crystal, symmetry, functional, volume [Å³/atom]
orthorhombic La2SrTeO7, "Cmcm, orthorhombic", DFT-HSE06, 15.3